Simulation summary

## Ba7SrIr2S12 in R32
GGA-PBEsol results
formation energy referenced to the R3̄c phases of Ba₄IrS₆ and Sr₄IrS₆: -11.69 meV/atom